At the r²SCAN+rVV10 level, Ta₂NbS₆ [C2/m] shows a reflectivity (450 nm) of 25 %, a reflectivity (550 nm) of 47 %, a reflectivity (633 nm) of 46 % and a reflectivity (650 nm) of 47 %.

According to DFT (r2SCAN), YIn₇ [Fm-3m] has a reflectivity (450 nm) of 78 %, a reflectivity (550 nm) of 80 %, a reflectivity (633 nm) of 82 % and a reflectivity (650 nm) of 83 %.

According to DFT (r2SCAN), Ba₂Rh₄Si₅ [Cmcm] has a reflectivity (450 nm) of 49 %, a reflectivity (550 nm) of 49 %, a reflectivity (633 nm) of 49 % and a reflectivity (650 nm) of 50 %.

At the DFT (r2SCAN) level, TiFe₃Rh₄ [P4/mmm] shows a reflectivity (450 nm) of 62 %, a reflectivity (550 nm) of 63 %, a reflectivity (633 nm) of 60 % and a reflectivity (650 nm) of 59 %.

According to DFT (r2SCAN), Pt₂CuZn₃ [P-3m1] has a reflectivity (450 nm) of 47 %, a reflectivity (550 nm) of 65 %, a reflectivity (633 nm) of 78 % and a reflectivity (650 nm) of 79 %.

At the DFT (r2SCAN) level, Mg₃WRh₄ [I4/mmm] shows a reflectivity (450 nm) of 50 %, a reflectivity (550 nm) of 54 %, a reflectivity (633 nm) of 54 % and a reflectivity (650 nm) of 54 %.

According to DFT (r2SCAN), Y3Zn4Ga4 [Immm] has a reflectivity (450 nm) of 42 %, a reflectivity (550 nm) of 40 %, a reflectivity (633 nm) of 48 % and a reflectivity (650 nm) of 50 %.

According to DFT (r2SCAN), MgHf₄N₅ [I4/m] has a reflectivity (450 nm) of 49 %, a reflectivity (550 nm) of 75 %, a reflectivity (633 nm) of 80 % and a reflectivity (650 nm) of 81 %.

According to DFT (r2SCAN), Y₂PdGe₃ [P6/mmm] has a reflectivity (450 nm) of 48 %, a reflectivity (550 nm) of 51 %, a reflectivity (633 nm) of 51 % and a reflectivity (650 nm) of 50 %.

At the DFT (r2SCAN) level, Hf₄Ru₂In₅ [P2/m] shows a reflectivity (450 nm) of 52 %, a reflectivity (550 nm) of 52 %, a reflectivity (633 nm) of 56 % and a reflectivity (650 nm) of 57 %.

At the DFT (r2SCAN) level, Pd₃RhTe₆ [R3] shows a reflectivity (450 nm) of 59 %, a reflectivity (550 nm) of 59 %, a reflectivity (633 nm) of 56 % and a reflectivity (650 nm) of 56 %.

At the DFT (r2SCAN) level, TaPt₈ [I4/mmm] shows a reflectivity (450 nm) of 62 %, a reflectivity (550 nm) of 58 %, a reflectivity (633 nm) of 63 % and a reflectivity (650 nm) of 64 %.